Computed values

DFT (r2SCAN) run on AgAu4Ge [Amm2] finished: heat of formation = 0.1 eV per atom
r²SCAN+rVV10 shifted to the HSE06 gap run on tetragonal thorium nitride iodide [P4/nmm, no. 129] finished: ordinary refractive index at 589 nm = 2.51, RI at 589 nm (along c) = 2.39
DFT (r2SCAN) run on orthorhombic Rh5Si2B [Pbam, no. 55] finished: interband ε_2 at 3 eV = 12, interband ε_2 at 5 eV = 7.4
r²SCAN+rVV10 run on NaIn2AcBr6 [R3] finished: ab-plane hole mass = 4.0 mₑ, effective hole mass along the crystallographic c axis = 5.9 mₑ
DFT (r2SCAN) run on tetragonal trinickel boride [I-4, no. 82] finished: shear modulus = 78.0 GPa, Young's modulus E = 213 GPa, Poisson's ratio = 0.36, mass density = 8.58 g/cm^3, bulk modulus of elasticity = 262 GPa, A_U = 1.7; vs experiment: Ni3B (orthorhombic, Pnma): density = 8.2 g/cm³ (theoretical density)
DFT (r2SCAN) run on monoclinic ScCu2Au8 [C2/m, no. 12] finished: minimum Cu–Au interatomic distance = 2.68 Å, minimum Sc–Au interatomic distance = 2.83 Å
DFT (r2SCAN) run on tetragonal La2Pd5Cu2 [P4/mmm, no. 123] finished: volume-normalized absorption cross section of a small nanosphere in water (400–700 nm) = 14 μm²/μm³, volume-normalized absorption cross section of a small nanosphere in water (700–1350 nm) = 6.0 μm²/μm³
r²SCAN+rVV10 run on trigonal Ba3Ag2Zn2P4 [P-3m1, no. 164] finished: Pugh's ductility index (B/G) = 1.65, longitudinal sound velocity v_L = 4.49 km s⁻¹, sound velocity v_T (shear mode) = 2.60 km s⁻¹, average acoustic velocity = 2.89 km s⁻¹, T_D = 297 K, minimum lattice thermal conductivity = 0.64 W/(m·K)